Ba2Ag5YSe5S (Cm) by DFT-PBEsol -> G_VRH 21.40 GPa, modulus of elasticity (Hill average) 56.92 GPa, polycrystalline Poisson's ratio ν (Hill average) 0.330, longitudinal sound velocity vl (polycrystalline) 3.595 km/s, transverse sound velocity vt of the polycrystalline aggregate 1.811 km/s